Q: What does DFT-PBEsol give for As₂Ga₃P in P3m1 (under uniaxial strain of -1% in the [11̄00] direction)?
A: The unit-cell parameter a is 3.909 angstrom, the c is 19.50 angstrom, the ρ_calc is 4.986 g/cm3, the mean nearest-neighbor separation is 2.394 angstrom, the distance from gallium to the closest atom in its first coordination shell is 2.365 angstrom and the longest Ga bond length in the first coordination shell is 2.458 angstrom.

Q: What does DFT-r2SCAN give for PtPdSi2 in Pmn21 (at 6 GPa)?
A: The unit-cell parameter a is 3.499 angstrom, the lattice parameter b is 5.541 angstrom, the c is 5.978 angstrom, the ρ_calc is 10.25 g/cm3, the mean nearest-neighbor separation is 2.416 angstrom and the distance from palladium to the closest atom in its first coordination shell is 2.407 angstrom.